Computed values

Calculations on Hf(NEtMe)4 adsorbed on Ru(0001), with a full layer of H in fcc hollows (molecular adsorption, coverage 0.63 nm⁻²) with r2SCAN+rVV10 (remark: not checked against measurements; at best metastable, as a reacted form is lower in r2SCAN+rVV10) yield a binding energy to the surface (negative if bound) of -1.17 eV.
Calculations on H$_2$O on unpassivated amorphous HfO$_2$ (molecular adsorption, coverage 0.84 nm⁻²) with ωB97M-V//r2SCAN+rVV10 (remark: not checked against measurements; one small patch, and a learned potential made the glass; at best metastable, as a reacted form is lower in r2SCAN+rVV10) yield a binding energy to the surface (negative if bound) of -1.73 eV.
Calculations on Mn(MeCp)(CO)3 adsorbed on α-cristobalite SiO2(101) with 4.9 single silanols per nm² (molecular adsorption, coverage 0.61 nm⁻²) with ωB97M-V//r2SCAN+rVV10 (remark: the same calculation in r2SCAN+rVV10 missed its lab check) yield a binding energy to the surface (negative if bound) of -0.75 eV.
Calculations on Ru(EtCp)2 adsorbed on bare rutile SnO2(110) (molecular adsorption, coverage 0.78 nm⁻²) with ωB97M-V//r2SCAN+rVV10 (remark: not checked against measurements; depends on the slab's thickness) yield a binding energy to the surface (negative if bound) of -1.74 eV.